Simulation summary

Within r²SCAN+U, tetragonal FeSr2O3Cl [P4/nmm, tetragonal] (at 600 K) is found to have an intragranular κ_lat along the a axis (grain size 100 nm) of 2.3 W/m·K, a lattice thermal conductivity κL of an individual 100 nm crystallite along the b axis of 2.3 W/m·K and a κL ∥ c (within one 100 nm grain) of 0.80 W/m·K.
cubic cobalt indate [Fd-3m, cubic] (at 300 K) was studied in r²SCAN+U, where its lattice thermal conductivity equals 23 W/m·K, its isotopically pure lattice thermal conductivity equals 23 W/m·K, its lattice thermal conductivity κL for 100 nm grains equals 8.6 W/m·K, its lattice thermal diffusivity (D_lat) equals 8.8 mm²/s, its CV per unit volume equals 2.60 MJ/(m³ K) and its heat-capacity-weighted anharmonic linewidth-to-frequency ratio in percent equals 1.4.
Within r²SCAN+rVV10, orthorhombic ZrAg2Fr2Se4 [C222, orthorhombic] (at 300 K) is found to have a lattice thermal conductivity of 0.70 W/m·K, an isotopically pure lattice thermal conductivity of 0.70 W/m·K, a lattice thermal conductivity κL for 100 nm grains of 0.56 W/m·K, a lattice thermal diffusivity (D_lat) of 0.56 mm²/s, a CV per unit volume of 1.25 MJ/(m³ K) and a heat-capacity-weighted anharmonic linewidth-to-frequency ratio in percent of 3.6.
BaSrMgWO6 [F-43m] was studied in r²SCAN, where its vibrational frequency with the highest IR intensity equals 294 cm^-1, its absolute infrared intensity of the most intense band equals 5444 km/mol, its combined IR intensity of all vibrational modes equals 9549 km/mol and its highest polar longitudinal optical phonon frequency equals 740 cm^-1.
Within r²SCAN+rVV10, trigonal HgGeSe [P3m1, trigonal] is found to have an energy above the ground-state hull of 97 meV/atom, an energy of cohesion of 2.57 eV atom⁻¹, a density of 7.14 g/cc and a ΔEf with SOC of -0.048 eV atom⁻¹.
Within r²SCAN + SOC, free holes in monoclinic C4H8BNaO4 [C2/c, monoclinic] is found to have an absolute Seebeck coefficient S(T = 900 K) at doping level N = 1e+18 cm⁻³ of 758 uV/K, an absolute Seebeck coefficient S(T = 900 K) at doping level N = 1e+19 cm⁻³ of 559 uV/K, an absolute Seebeck coefficient S(T = 900 K) at doping level N = 1e+20 cm⁻³ of 360 uV/K and an absolute Seebeck coefficient S(T = 900 K) at doping level N = 1e+21 cm⁻³ of 158 uV/K.
monoclinic MgCaLiSiN3 [C2/m, monoclinic] was studied in r²SCAN (remark: without LO-TO splitting), where its highest phonon wavenumber at q = 0 (without LO–TO splitting) equals 937 cm^-1.
cubic Cr4MnZnSe8 [F-43m, cubic] (at 600 K) was studied in r²SCAN, where its lattice thermal conductivity equals 5.2 W/m·K, its isotopically pure lattice thermal conductivity equals 5.3 W/m·K, its lattice thermal conductivity κL for 100 nm grains equals 3.0 W/m·K, its lattice thermal diffusivity (D_lat) equals 2.7 mm²/s, its CV per unit volume equals 1.92 MJ/(m³ K) and its heat-capacity-weighted anharmonic linewidth-to-frequency ratio in percent equals 1.6.
monoclinic rubidium tetrachloroaurate [C2/c, monoclinic] (at 300 K) was studied in r²SCAN+rVV10, where its percentage ratio of third-order to harmonic forces under classical thermal sampling equals 20, its 100 × τ_4ph⁻¹/τ_total⁻¹ for heat-carrying modes equals 17 and its Wigner coherence term as a percentage of total κL equals 31.
Within r²SCAN+rVV10 and r²SCAN, hexagonal CuLa3GeSe7 [P6_3, hexagonal] is found to have a vibrational frequency with the highest IR intensity of 167 cm^-1, an absolute infrared intensity of the most intense band of 979 km/mol, a combined IR intensity of all vibrational modes of 2844 km/mol and a highest polar longitudinal optical phonon frequency of 305 cm^-1.
orthorhombic YBO2Te [Cmc2_1, orthorhombic] (at 300 K) was studied in r²SCAN, where its cutoff frequency for 50% of the phonon heat transport in 100 nm grains equals 77 cm^-1 and its cutoff frequency for 90% of the phonon heat transport in 100 nm grains equals 632 cm^-1.
The W 4f XPS peak of orthorhombic tungsten digermanide [Pnma, orthorhombic] (reference: tungsten, in space group 229) was studied in r²SCAN, where its XPS binding energy referenced to EF equals 31.28 eV, its chemical shift of the core level equals -0.12 eV, its initial-state core-level shift equals -0.02 eV and its BE shift due to core-hole screening equals -0.10 eV.
monoclinic GaAuS2 [Cc, monoclinic] was studied in r²SCAN (remark: signs depend on the cell's orientation), where its second harmonic generation (SHG) coefficient d31 equals -21.5 pm/V, its second harmonic generation (SHG) coefficient d32 equals 20.6 pm/V, its second harmonic generation (SHG) coefficient d11 equals -9.29 pm/V, its second harmonic generation (SHG) coefficient d33 equals 5.43 pm/V, its second harmonic generation (SHG) coefficient d12 equals 4.54 pm/V and its second harmonic generation (SHG) coefficient d13 equals -1.59 pm/V.
ordered inverse spinel magnesium orthostannate [P4_122, tetragonal] (at 600 K) was studied in r²SCAN, where its median phonon MFP for thermal transport equals 80 nm, its v_median of heat-carrying phonons equals 3.9 km s⁻¹ and its median relaxation time τ of the heat carriers equals 14 ps.
Within r²SCAN+U+rVV10, monoclinic PdMn2O6 [C2/m, monoclinic] is found to have an avg. on-site spring constant k of Mn of 438 N/m, an avg. on-site spring constant k of Pd of 635 N/m and an avg. on-site spring constant k of O of 249 N/m.
praseodymium stannate pyrochlore (at 300 K) was studied in r²SCAN, where its percentage ratio of third-order to harmonic forces under classical thermal sampling equals 14, its 100 × τ_4ph⁻¹/τ_total⁻¹ for heat-carrying modes equals 7 and its Wigner coherence term as a percentage of total κL equals 7.